crystal, space group, method, wavenumber of the lowest-lying optical phonon at the Brillouin zone centre (negative if imaginary) [1/cm]
Cd4HgSeTe4, No. 8, DFT-PBEsol, 22.71
CdZn2STe2, I-4m2, DFT-PBEsol, 37.25
CSb2Ti6, No. 225, DFT-PBEsol, 101.1
BNbW, No. 63, DFT-PBEsol, 149.2
KLiTe2Zn, No. 119, DFT-PBEsol, 69.90
AsSb3Sc6Se2, No. 12, DFT-PBEsol, 77.07
Cu5ScY4, No. 123, DFT-PBEsol, 48.40
MgMo2Si2, P4/mbm, PET-OMAD-S (machine-learned potential), 152.1
MnP2Ti6, No. 189, DFT-PBEsol, 98.63
Al6Cu3Sr2, No. 189, PET-MAD-S 1.6 (machine-learned potential), 101.2
PdNi6, R-3m, DFT-PBEsol, 61.20
Fe6CoPt2Ni, P4mm, DFT-PBEsol, 59.69